Calculated properties

r²SCAN, harmonic predicts that Ba4PtZn3 (Pmm2) has an RMS displacement of Zn along one axis at 298 K (r2SCAN) of 0.163 Å.

r²SCAN+rVV10, harmonic predicts that Ac3Si4Zn2 (C2/m) has an RMS displacement of Zn along one axis at 298 K (r2SCAN) of 0.09 Å.

r²SCAN+rVV10, harmonic predicts that Ni4Y3Zn2 (Amm2) has an RMS displacement of Zn along one axis at 298 K (r2SCAN) of 0.096 Å.